First-principles data

We ran HSE06 on the point defect Se<sub>O</sub> in alpha-alumina in R-3c (charge +4, Se relaxed off the site, like an interstitial beside a vacancy) and found that its interatomic distance from Se to its 3rd nearest Al among the neighbours of Se and of its original site is 2.91 Å, its radial force constant for the 3rd shortest Se–Al contact (counting Al atoms neighbouring Se or its unrelaxed site) is 1.6 eV/Å², its Se–Al distance (4th nearest Al among the neighbors of Se and of its original site) is 3.12 Å and its Se–Al stretching force constant for the 4th nearest Al among the neighbors of Se and of its initial site is 0.4 eV/Å².